adsorbed Mo cluster of size n = 5 on Ru(0001), lowest flat-lying form
functional: r2SCAN+rVV10
min. d(Mo–Mo), intracluster: 2.37 Å
shortest adsorbate–Ru(surface) distance: 2.45 Å
overall charge state of the cluster from Bader charge analysis: 1.50 e
total Hirshfeld spin moment of the cluster: 0.0 Bohr magnetons
E_adh, frozen free-cluster reference (positive = bound): 17.65 eV

adsorbed molybdenum cluster of 2 atoms on the clean W-terminated WC(0001) surface, lowest flat-lying form
functional: r2SCAN+rVV10
min. d(Mo–Mo), intracluster: 2.26 Å
shortest adsorbate–W(surface) distance: 2.52 Å
overall charge state of the cluster from Bader charge analysis: -0.20 e
total Hirshfeld spin moment of the cluster: 0.0 Bohr magnetons
E_adh, frozen free-cluster reference (positive = bound): 7.13 eV